As-for-Si substitution at the CSL interface of B20 CoSi(001) and TiN(111) (Ti-terminated), solute at the most compressed of the Si sites, 1.15 nm² of interface per solute, matching 6:15 surface unit cells, rotated 0°, TiN at 1.5% and -2.4% strain; r2SCAN (remark: not checked against measurements; an idealized interface, with no sites tried inside the TiN; the host has moments that may be an artifact; the interface was relaxed in a higher electronic state); energy of the segregated solute minus that of the solute on a substitutional site in bulk CoSi -0.07 eV
S substituting Si at the coincidence heterointerface of B20-structure CoSi(001) with O-terminated α-quartz SiO2(0001), solute occupying an Si site 1.3 Å from the interface plane, one per 1.54 nm², surface cells matched 8:7, rotated by 0°, SiO2 strained 2.9% and 1.8%; r2SCAN (remark: not checked against measurements; an idealized interface, with no sites tried inside the SiO2; the partner has distorted; the host has moments that may be an artifact; the interface was relaxed in a higher electronic state); energy of the segregated solute minus that of the solute on a substitutional site in bulk CoSi -2.21 eV